## gaseous W(C6H6)2, 10 Pa in N$_2$ diluent (100 Pa)
unimolecular rate theory on r2SCAN-D4//PBE0-D3(BJ) results
remark: the same calculation in ωB97M-V missed its lab check on main-group rates; the fastest channel needs a change of spin, so may be far slower; a ground state's spin is unsure
upper bound on the total one-step unimolecular decomposition rate constant, as log10(k/s⁻¹), at 100 °C: -33.9
upper bound on the total one-step unimolecular decomposition rate constant, as log10(k/s⁻¹), at 200 °C: -22.5
upper bound on the total one-step unimolecular decomposition rate constant, as log10(k/s⁻¹), at 300 °C: -15.1
upper bound on the total one-step unimolecular decomposition rate constant, as log10(k/s⁻¹), at 400 °C: -10.0
minimum possible temperature for the overall single-step unimolecular decomposition rate to reach 0.01 s⁻¹: 650 °C

## gaseous Al(Me-amd)(CH3)2, 10 Pa in 100 Pa of N2, Me-amd: N,N'-dimethylacetamidinate
unimolecular rate theory on PBE0-D3(BJ) results
remark: the same calculation in ωB97M-V missed its lab check on main-group rates
upper bound on the total one-step unimolecular decomposition rate constant, as log10(k/s⁻¹), at 100 °C: -21.2
upper bound on the total one-step unimolecular decomposition rate constant, as log10(k/s⁻¹), at 200 °C: -13.7
upper bound on the total one-step unimolecular decomposition rate constant, as log10(k/s⁻¹), at 300 °C: -8.9
upper bound on the total one-step unimolecular decomposition rate constant, as log10(k/s⁻¹), at 400 °C: -5.3
minimum possible temperature for the overall single-step unimolecular decomposition rate to reach 0.01 s⁻¹: 515 °C

## gaseous cyclo[CH(CH3)CH2CH2CH2CH2CH2], 10 Pa in N$_2$ diluent (100 Pa)
unimolecular rate theory on ωB97M(2)//PBE0-D3(BJ) results
remark: the same calculation in ωB97M-V missed its lab check on main-group rates; faster routes may be missing
upper bound on the total one-step unimolecular decomposition rate constant, as log10(k/s⁻¹), at 100 °C: -33.8
upper bound on the total one-step unimolecular decomposition rate constant, as log10(k/s⁻¹), at 200 °C: -22.5
upper bound on the total one-step unimolecular decomposition rate constant, as log10(k/s⁻¹), at 300 °C: -15.2
upper bound on the total one-step unimolecular decomposition rate constant, as log10(k/s⁻¹), at 400 °C: -10.0
minimum possible temperature for the overall single-step unimolecular decomposition rate to reach 0.01 s⁻¹: 655 °C

## gaseous AlH2Cp, 10 Pa in N$_2$ diluent (100 Pa)
unimolecular rate theory on PBE0-D3(BJ) results
remark: the same calculation in ωB97M-V missed its lab check on main-group rates
upper bound on the total one-step unimolecular decomposition rate constant, as log10(k/s⁻¹), at 100 °C: -15.5
upper bound on the total one-step unimolecular decomposition rate constant, as log10(k/s⁻¹), at 200 °C: -9.5
upper bound on the total one-step unimolecular decomposition rate constant, as log10(k/s⁻¹), at 300 °C: -5.6
upper bound on the total one-step unimolecular decomposition rate constant, as log10(k/s⁻¹), at 400 °C: -2.8
minimum possible temperature for the overall single-step unimolecular decomposition rate to reach 0.01 s⁻¹: 435 °C

## gaseous SiCl3N(CH3)2, 10 Pa in N$_2$ diluent (100 Pa)
unimolecular rate theory on ωB97M-V//PBE0-D3(BJ) results
remark: this method missed its lab check on main-group rates
upper bound on the total one-step unimolecular decomposition rate constant, as log10(k/s⁻¹), at 100 °C: -31.4
upper bound on the total one-step unimolecular decomposition rate constant, as log10(k/s⁻¹), at 200 °C: -20.7
upper bound on the total one-step unimolecular decomposition rate constant, as log10(k/s⁻¹), at 300 °C: -13.7
upper bound on the total one-step unimolecular decomposition rate constant, as log10(k/s⁻¹), at 400 °C: -8.8
minimum possible temperature for the overall single-step unimolecular decomposition rate to reach 0.01 s⁻¹: 610 °C

## gaseous IrF3, 10 Pa in N$_2$ diluent (100 Pa)
unimolecular rate theory on ωB97M-V//PBE0-D3(BJ) results
remark: this method missed its lab check on main-group rates
upper bound on the total one-step unimolecular decomposition rate constant, as log10(k/s⁻¹), at 100 °C: -27.5
upper bound on the total one-step unimolecular decomposition rate constant, as log10(k/s⁻¹), at 200 °C: -19.2
upper bound on the total one-step unimolecular decomposition rate constant, as log10(k/s⁻¹), at 300 °C: -13.8
upper bound on the total one-step unimolecular decomposition rate constant, as log10(k/s⁻¹), at 400 °C: -10.1

## gaseous TaBr4, 10 Pa in N$_2$ diluent (100 Pa)
unimolecular rate theory on r2SCAN-D4//PBE0-D3(BJ) results
remark: the same calculation in ωB97M-V missed its lab check on main-group rates; a ground state's spin is unsure
upper bound on the total one-step unimolecular decomposition rate constant, as log10(k/s⁻¹), at 100 °C: -35.3
upper bound on the total one-step unimolecular decomposition rate constant, as log10(k/s⁻¹), at 200 °C: -24.4
upper bound on the total one-step unimolecular decomposition rate constant, as log10(k/s⁻¹), at 300 °C: -17.5
upper bound on the total one-step unimolecular decomposition rate constant, as log10(k/s⁻¹), at 400 °C: -12.8

## gaseous CF3C(O)CCOH, 10 Pa in 100 Pa of N2
unimolecular rate theory on ωB97M-V//PBE0-D3(BJ) results
remark: this method missed its lab check on main-group rates; faster routes may be missing
upper bound on the total one-step unimolecular decomposition rate constant, as log10(k/s⁻¹), at 100 °C: -23.6
upper bound on the total one-step unimolecular decomposition rate constant, as log10(k/s⁻¹), at 200 °C: -14.6
upper bound on the total one-step unimolecular decomposition rate constant, as log10(k/s⁻¹), at 300 °C: -8.7
upper bound on the total one-step unimolecular decomposition rate constant, as log10(k/s⁻¹), at 400 °C: -4.6
minimum possible temperature for the overall single-step unimolecular decomposition rate to reach 0.01 s⁻¹: 485 °C

## gaseous MoI4, 10 Pa in N$_2$ diluent (100 Pa)
unimolecular rate theory on PBE0-D3(BJ) results
remark: the same calculation in ωB97M-V missed its lab check on main-group rates
upper bound on the total one-step unimolecular decomposition rate constant, as log10(k/s⁻¹), at 100 °C: -14.6
upper bound on the total one-step unimolecular decomposition rate constant, as log10(k/s⁻¹), at 200 °C: -8.7
upper bound on the total one-step unimolecular decomposition rate constant, as log10(k/s⁻¹), at 300 °C: -5.0
upper bound on the total one-step unimolecular decomposition rate constant, as log10(k/s⁻¹), at 400 °C: -2.5
minimum possible temperature for the overall single-step unimolecular decomposition rate to reach 0.01 s⁻¹: 425 °C

## gaseous RuF4, 10 Pa in N$_2$ diluent (100 Pa)
unimolecular rate theory on r2SCAN-D4//PBE0-D3(BJ) results
remark: the same calculation in ωB97M-V missed its lab check on main-group rates
upper bound on the total one-step unimolecular decomposition rate constant, as log10(k/s⁻¹), at 100 °C: -37.4
upper bound on the total one-step unimolecular decomposition rate constant, as log10(k/s⁻¹), at 200 °C: -26.3
upper bound on the total one-step unimolecular decomposition rate constant, as log10(k/s⁻¹), at 300 °C: -19.2
upper bound on the total one-step unimolecular decomposition rate constant, as log10(k/s⁻¹), at 400 °C: -14.3

## gaseous Rh(cod)Cp, 10 Pa in 100 Pa of N2, cod: 1,5-cyclooctadiene
unimolecular rate theory on ωB97M(2)//PBE0-D3(BJ) results
remark: the same calculation in ωB97M-V missed its lab check on main-group rates; faster routes may be missing; the fastest channel needs a change of spin, so may be far slower
upper bound on the total one-step unimolecular decomposition rate constant, as log10(k/s⁻¹), at 100 °C: -35.1
upper bound on the total one-step unimolecular decomposition rate constant, as log10(k/s⁻¹), at 200 °C: -23.5
upper bound on the total one-step unimolecular decomposition rate constant, as log10(k/s⁻¹), at 300 °C: -15.9
upper bound on the total one-step unimolecular decomposition rate constant, as log10(k/s⁻¹), at 400 °C: -10.6
minimum possible temperature for the overall single-step unimolecular decomposition rate to reach 0.01 s⁻¹: 665 °C

## gaseous SiH3N(C(CH3)(NCH(CH3)2))(CH(CH3)2), 10 Pa in N$_2$ diluent (100 Pa)
unimolecular rate theory on PBE0-D3(BJ) results
remark: the same calculation in ωB97M-V missed its lab check on main-group rates; faster routes may be missing
upper bound on the total one-step unimolecular decomposition rate constant, as log10(k/s⁻¹), at 100 °C: -17.0
upper bound on the total one-step unimolecular decomposition rate constant, as log10(k/s⁻¹), at 200 °C: -10.5
upper bound on the total one-step unimolecular decomposition rate constant, as log10(k/s⁻¹), at 300 °C: -5.9
upper bound on the total one-step unimolecular decomposition rate constant, as log10(k/s⁻¹), at 400 °C: -2.4
minimum possible temperature for the overall single-step unimolecular decomposition rate to reach 0.01 s⁻¹: 410 °C